Calculated properties

Calculations on RbLa₃Hf₄Sb₂Te₂O₂₄ [No. 147] with HSE06 yield a theoretical least direct gap of 5.06 eV.
Calculations on the (0 0 1) facet of Hf₄TaN₄H [No. 87] with r2SCAN (remark: on (001), next to Hf) yield a barrier to splitting adsorbed NH3 in r2SCAN of 1.01 eV, a transition-state energy for splitting NH3 in r2SCAN of -0.04 eV and an energy of NH3's fragments side by side in r2SCAN of -2.30 eV.
With DD-RSH-CAM, we obtain for LiCaP [No. 62] a theoretical excess of the least direct gap over the band gap by DD-RSH-CAM of 0.00 eV.
With r2SCAN, we obtain for Dy₄O₅S [No. 10] a formation energy of -3.66 eV/atom.